Simulation summary

We ran HSE06 + transition-state theory with a kT/h prefactor on a regular Si-N bond near the interface of nitrided SiO2 on Si(110) (0.2 Å into the amorphous SiO2 from interface 1, total charge 0, reaction: Si-N + H2 → Si-H + H-N) (remark: one path at one site in one model; may include a change elsewhere in the stack; not checked against measurements) and found that its log10 of the zero-point-corrected forward rate per second (at 125 °C) is -0.3, its log10 of the zero-point-corrected forward rate per second (at 400 °C) is 5.3, its log10 of the zero-point-corrected reverse rate per second (at 125 °C) is -9.5 and its log10 of the zero-point-corrected reverse rate per second (at 400 °C) is -0.1.

We ran r2SCAN+rVV10 + transition-state theory with a kT/h prefactor on a Si dangling bond (backed by two Si and one Ge, a model of the Pb1 centre) near the interface of SiO₂ on strained Si₀.₇₅Ge₀.₂₅(001), lattice-matched in-plane to Si (1.0 Å into the Si0.75Ge0.25 from interface 1, total charge 0, reaction: Si-F + H2O → Si-OH + HF) (remark: one path at one site in one model; a higher saddle may be missing; not checked against measurements) and found that its log10 of the zero-point-corrected forward rate per second (at 125 °C) is -4.8, its log10 of the zero-point-corrected forward rate per second (at 400 °C) is 2.7, its log10 of the zero-point-corrected reverse rate per second (at 125 °C) is -0.2 and its log10 of the zero-point-corrected reverse rate per second (at 400 °C) is 5.4.

We ran HSE06 + transition-state theory with a kT/h prefactor on near-interface Ge dangling bond (back bonds: 2 Ge, 1 O) in GeO₂ on Ge(001) (0.9 Å into the Ge from interface 1, total charge 0, reaction: among the atoms of Ge-Cl + H2O, a step that breaks Ge-Cl and O-H and forms Ge-O, Ge-Cl, Ge-O and O-H) (remark: one path at one site in one model; a more direct path may be much lower; may include a change elsewhere in the stack; not checked against measurements) and found that its log10 of the zero-point-corrected forward rate per second (at 125 °C) is 4.9, its log10 of the zero-point-corrected forward rate per second (at 400 °C) is 8.4, its log10 of the zero-point-corrected reverse rate per second (at 125 °C) is 2.9 and its log10 of the zero-point-corrected reverse rate per second (at 400 °C) is 7.2.

We ran r2SCAN + transition-state theory with a kT/h prefactor on a dangling bond on Si bonded to two C and one O, near the interface between SiO₂ and the underlying 3C-SiC(001) (0.8 Å into the 3C-SiC from interface 1, total charge +1, reaction: Si-H + H on an anion → bare Si + H2) (remark: one path at one site in one model; a higher saddle may be missing; the same calculation in HSE06 missed its lab check) and found that its log10 of the zero-point-corrected forward rate per second (at 125 °C) is 0.1, its log10 of the zero-point-corrected forward rate per second (at 400 °C) is 5.6, its log10 of the zero-point-corrected reverse rate per second (at 125 °C) is -1.9 and its log10 of the zero-point-corrected reverse rate per second (at 400 °C) is 4.4.